At the r²SCAN+rVV10 level, single Sr atom on S-deficient freestanding monolayer 1T-ZrS2, with a closest pair of S atoms removed from the top and bottom surfaces (where it lands) (remark: the spin state depends on the k-mesh) shows a Hirshfeld moment of Sr of 0.00 μB and a net spin moment of 0.0 μB.